{"formula": "Mg8Ga2Al", "sg": "Immm", "xc": "r²SCAN", "atomic volume [Å³/atom]": 20.6}